First-principles data

## Mn substitution for Si at the Σ11 (113)[1-10] symmetric tilt GB in fluorite CoSi2, substituting for Si 1.4 Å from the boundary plane, one solute atom per 0.94 nm²
DFT (r2SCAN) results
remark: not checked against measurements
segregation energy from substitutional solution in the CoSi2 bulk (negative when the solute is bound): -0.62 eV

## manganese substituted for silicon at the coincidence interface between silicon-terminated CoSi2(111) and beta-Si3N4(0001), one solute atom per 0.49 nm², matched at 4:1 surface cells, rotated by 0°, Si3N4 strained by -1.2% and -1.2%
DFT (PBEsol) results
remark: not checked against measurements; an idealized interface, with no sites tried inside the Si3N4
impurity segregation energy at the most favourable site with respect to a substitutional lattice site in bulk CoSi2 (negative = exothermic): -0.23 eV

## Si-site P at the coincidence heterointerface of CoSi2(111) (Si termination) with TaN(0001) (WC prototype, Ta termination), substituting on the most open Si site, one solute atom per 0.86 nm², matched at 7:12 surface cells, rotated by 10.9°, TaN strained by -2.2% and -2.2%
DFT (r2SCAN) results
remark: not checked against measurements; an idealized interface, with no sites tried inside the TaN
segregation energy from substitutional solution in the CoSi2 bulk (negative when the solute is bound): -0.55 eV

## Cl substituting for Si at the coincidence interface of Si-terminated CoSi2(111) with bcc Ta(110), substituting for Si 2.5 Å from the interface plane, one solute atom per 1.22 nm², matched at 5:8 surface cells, rotated by 24.7°, Ta strained by 0.5% and -1.5%
DFT (r2SCAN) results
remark: not checked against measurements; an idealized interface, with no sites tried inside the Ta
segregation energy from substitutional solution in the CoSi2 bulk (negative when the solute is bound): 0.12 eV

## P substituting for Co at the coincidence interface of Si-terminated CoSi2(111) with Si-terminated 3C-SiC(111), one solute atom per 1.10 nm², matched at 9:13 surface cells, rotated by 13.9°, SiC strained by 1.5% and 1.5%
DFT (r2SCAN) results
remark: not checked against measurements; an idealized interface, with no sites tried inside the SiC
impurity segregation energy at the most favourable site with respect to a substitutional lattice site in bulk CoSi2 (negative = exothermic): -0.25 eV

## P incorporated on the Si sublattice where Si-terminated CoSi2(111) meets Ti(0001) in a coincidence lattice, one solute atom per 0.86 nm², matched at 7:12 surface cells, rotated by 10.9°, Ti strained by -2.2% and -2.2%
DFT (r2SCAN) results
remark: not checked against measurements; an idealized interface, with no sites tried inside the Ti; the partner has distorted; the host has moments that may be an artifact; the interface was relaxed in a higher electronic state
impurity segregation energy at the most favourable site with respect to a substitutional lattice site in bulk CoSi2 (negative = exothermic): -0.72 eV

## Si substituting for Co at the coincidence interface of Si-terminated CoSi2(111) with Ru(0001), substituting for Co 1.4 Å from the interface plane, one antisite atom per 0.86 nm², matched at 7:13 surface cells, rotated by 5.2°, Ru strained by 2% and 2%
DFT (r2SCAN) results
remark: not checked against measurements; an idealized interface, with no sites tried inside the Ru
segregation energy from substitutional solution in the CoSi2 bulk (negative when the solute is bound): 0.01 eV

## Si substituting for Co at the coincidence interface of Si-terminated CoSi2(111) with N-terminated wurtzite AlN(000-1), substituting for Co 1.9 Å from the interface plane, one antisite atom per 1.10 nm², matched at 9:13 surface cells, rotated by 13.9°, AlN strained by 0.7% and 0.7%
DFT (r2SCAN) results
remark: not checked against measurements; an idealized interface, with no sites tried inside the AlN
segregation energy from substitutional solution in the CoSi2 bulk (negative when the solute is bound): 0.31 eV

## P substituting for Si at the coincidence interface of Si-terminated CoSi2(111) with two sheets of graphene, one solute atom per 1.10 nm², matched at 3:7 surface cells, rotated by 10.9°, graphene strained by 0.1% and 0.1%
RPBE+D4 results
remark: not checked against measurements; an idealized interface, with no sites tried inside the graphene
impurity segregation energy at the most favourable site with respect to a substitutional lattice site in bulk CoSi2 (negative = exothermic): -0.81 eV